Simulation summary

1. clean m-HfO$_{2}$(001), surface Hf atom (bonded to 4 O, and to 2 Cl of the adsorbate; 0.8 Å below the adsorbate-free surface's top heavy atom) beside reacted TaCl5 (split into Cl4Ta (on Hf and O) and Cl (on Hf)), surface coverage 0.95 nm⁻²: r²SCAN ΔSCF on r²SCAN+rVV10 geometries (remark: its lab check passed, but had no case like this; the surface is metastable, as it has a lower form; its calibration, in a metal, may not carry over; other products may be lower; less sure for a transition metal in a compound) core-level Hf 4f7/2 binding energy (from the vacuum level of the adsorbate-free surface, calibrated to one measured line) 22.36 eV